At the PBEsol ΔSCF on r2SCAN+rVV10 geometries level, a surface Ir atom (bonded to O and 9 Ir, and to S of the adsorbate; 1.1 Å below the adsorbate-free surface's top heavy atom; one of 3 alike) beside reacted COS (split into CO (on Ir) and S (on Ir)) on Ir(111), with a quarter layer of O in fcc hollows (2×2) (coverage 0.98 per nm²) (remark: its lab check passed, but had no case like this; other products may be lower) shows an Ir 4f7/2 core-level binding energy relative to E_F (calibrated against one experimental peak) of 60.97 eV and an Ir 4f7/2 CLS relative to the substrate component of 0.16 eV.